Calculated properties

HCHO(ad) → CH2(ad) + O(ad) on Mo(110) with toluene precoverage 1.1 nm⁻² (surface cell area 1.75 nm²) was studied in rev-vdW-DF2 (remark: this method missed its lab check on clean surfaces' barriers; any barrier to entering the layer is left out), where its energy of the transition state relative to the gas-phase reactant equals -2.00 eV.

Within optB88-vdW on rev-vdW-DF2 geometries, an ordered monolayer of the thiol C11H25NS (R-SH → RS* + H*, R = 11-aminoundecyl, H* on a surface anion) on bare rutile TiO2(110) (3.49 molecules per nm², 2 per cell) (remark: not checked against measurements; sensitive to the slab's thickness; protons moved, so the layer isn't quite the equation's product) is found to have a reaction energy per molecule (from the uncoated surface and the gas, negative if favourable) of -2.25 eV.

Within DD-PBE0 on HSE06 geometries, Ca on Ga's site next to F on N's site in wurtzite GaN [P63mc] (charge 0, spin 1/2, about C1 symmetry, nucleus: Ga with 4 N at 1.93 to 1.95 Å, 3.12 Å from the atom with the most spin) (remark: this charge is never the stable one; the isotropic part lacks core polarization) is found to have an isotropic ⁶⁹Ga hyperfine coupling a of 93.1 MHz and an axial ⁶⁹Ga hyperfine coupling b (A∥ = a + 2b) of 4.13 MHz.

the reaction AlCl3* → AlCl2* + Cl* on Al-terminated γ-TiAl(110) precovered with 4.4 N(CH3)2 per nm² (surface cell area 1.37 nm²) was studied in harmonic transition-state theory on rev-vdW-DF2 (remark: this method missed its lab check on clean surfaces' barriers; the saddle has no imaginary mode on a rigid slab; the layer rearranges into a higher form than its reference, and a lower one may exist; any barrier to entering the layer is left out; may be too fast, as any rise to the separated fragments isn't counted), where its log10 of the reaction probability per collision from the gas (300 °C, if the layer doesn't block it) equals -0.4.

Within harmonic transition-state theory on RPBE//rev-vdW-DF2, *CH3NCHC(CH2)O decomposition to *CH3NCH + *CH2CO over the Ni/Si-terminated (010) facet of NiSi (lattice constants b < a < c) is found to have a log10 of the forward rate constant in s⁻¹ (200 °C) of 1.4, a log10 of the forward rate constant in s⁻¹ (300 °C) of 3.5, a log10 of the forward rate constant in s⁻¹ (400 °C) of 5.0 and a log10 of the backward rate constant in s⁻¹ (300 °C, per site at unit coverages) of 1.7.

Within RPBE//rev-vdW-DF2, the reaction RuCl2(CO)3* → RuCl(CO)3* + Cl* on Ru(0001) precovered with 23.6 B per nm² (1.02 nm² cell) (remark: the surface itself rearranges; the layer has a lower arrangement that the search missed; the saddle has no imaginary mode on a rigid slab; the search may have missed a lower arrangement of the layer; further bonds break past the saddle) is found to have an activation barrier from the adsorbed reactant of 0.26 eV.

Mg on Ti's site in tetragonal SrTiO3 [I4/mcm] (net spin 1 μB at charge -1 and 0 μB at charge -2) was studied in DD-r2SCAN (remark: one charge is never the lowest (negative U); depends on the cell's size; may include a distortion of the host itself), where its mass-weighted displacement ΔQ between the charge states (-1/-2) equals 2.96 amu^½ Å and its largest displacement of an atom between the charge states (-1/-2) equals 0.22 Å.

An O atom (bonded to 3 In and 1 Ga; 3.07 Å from the defect) at interstitial H (charge -1; as H on metal; nearest metals Ga at 1.5 Å, Ga at 2.7 Å, Ga at 2.9 Å, In at 3.2 Å and Ga at 3.3 Å) in amorphous In-Ga oxide (In:Ga = 1:5) was studied in r²SCAN (remark: such values missed their lab check; a learned potential made the glass; usually not the lowest form at this charge; includes a lasting rearrangement of the glass; the sign means little, as η is near 1), where its quadrupole coupling C_Q of ¹⁷O equals 1.43 MHz and its field-gradient asymmetry η equals 0.96.

Within GGA-PBEsol, the band of the bend of OH bonded to Ga and In (the 2nd highest in wavenumber of 3 such; one mode per cell) at the reacting site before the step O-H* + O-AlMe2* → (O)2AlMe* + CH4 (earlier: AlMe3 monomer binds at O-H and loses Me as CH4) on amorphous InGaZnO4 slab bearing 6.9 OH per square nanometer of surface (cell area 1.2 nm²) (remark: not checked against measurements; one small patch, and a learned potential made the glass; rough, from few k-points) is found to have an infrared intensity (per cell, summed over both in-plane directions) of 130 km/mol.

An O atom (bonded to 2 Ga and 1 Zn; 3.14 Å from the defect) at an O vacancy (charge 0; the missing O was bonded to 3 Ga; nearest metals Ga at 1.6 Å, Ga at 1.6 Å, Ga at 2.9 Å, Zn at 3.7 Å and Ga at 3.7 Å) in a-GaZnO (Ga:Zn = 5:1) was studied in r²SCAN (remark: such values missed their lab check; a learned potential made the glass), where its quadrupole coupling C_Q of ¹⁷O equals 5.89 MHz and its field-gradient asymmetry η equals 0.19.

An H atom (neighbours In at 1.88 Å (which has 4 O); nearest O at 2.59 and 2.74 Å) at interstitial H (charge -1; as H on metal; nearest metals In at 1.9 Å, In at 2.7 Å, In at 2.9 Å, In at 3.1 Å and In at 3.2 Å) in In2O3 (amorphous) was studied in LAK on r2SCAN geometries (remark: such values missed their lab check, which had only other elements; a learned potential made the glass; usually not the lowest form at this charge), where its quadrupole coupling C_Q of ²H equals 0.036 MHz and its field-gradient asymmetry η equals 0.22.

Within TASK on r2SCAN geometries, cubic SrTiO3 (Pm-3m) doped with F on 4.17% of the O sites (2.1×10²¹ cm⁻³) (periodic charge-neutral doping, pristine r2SCAN lattice constants, SOC not included) (remark: the same calculation in HSE06 missed its lab check; forms that distort the whole host were lower) is found to have a calculated change in the band gap (undoped host with as many electrons in jellium) of 0.203 eV, an optical effective mass (undoped host with as many electrons in jellium) of 0.807 m_e and a unscreened plasma energy (undoped host with as many electrons in jellium) of 1.89 eV.

hydrogen transfer from adsorbed SiHN(C(CH3)(NCH3))(CH3) to the Co/Si-terminated CoSi2(110) surface leaving adsorbed SiN(C(CH3)(NCH3))(CH3) was studied in RPBE//rev-vdW-DF2 (remark: not checked against measurements), where its reaction energy (each species adsorbed separately) equals -0.90 eV.

Pt at the Zr position in monoclinic zirconium dioxide (charge -3, spin 1/2, about C1 symmetry, nucleus: Pt with 4 O at 2.02 to 2.33 Å and 1 Zr at 2.79 Å, part of the defect and with the most spin) was studied in HSE (remark: this charge is never the stable one), where its net spin on the atom (in its Voronoi cell) equals 0.642 electrons, its net s spin on the atom (in its PAW sphere) equals 0.021 electrons, its net p spin on the atom (in its PAW sphere) equals 0.003 electrons and its net d spin on the atom (in its PAW sphere) equals 0.609 electrons.

a supported In_2 cluster on bare WC(0001), W-terminated (prior to any reaction with the substrate) was studied in GGA-PBEsol (remark: the same calculation in r2SCAN+rVV10 missed its lab check), where its energy of the heaped or upright form less the flat-lying form equals 1.59 eV.

The band of the C-H stretch of CH bonded to two C, Ir and Pt (2 modes per cell) at the reacting site after the step Pt(MeCp)Me3 → C9H15Pt* + H* (Pt(MeCp)Me3 dissociates at a C-H bond of the ring's methyl) on clean Ir(111) surface (cell area 1.0 nm²) was studied in rev-vdW-DF2 (remark: not checked against measurements; the product may have lower forms), where its infrared intensity (per cell, field normal to the surface) equals 0.4 km/mol.